Computed values

We ran HSE on silver aluminum sulfide (P4_2/m, no. 84) and found that its enthalpy of formation is -0.84 eV atom⁻¹.